Computed values

With r2SCAN meta-GGA, we obtain for La2InSi2 (Pbam) a shortest Si–Si distance of 2.38 Å, a nearest-neighbour bond length d(In–Si) of 2.98 Å and a nearest-neighbour bond length d(La–Si) of 3.11 Å.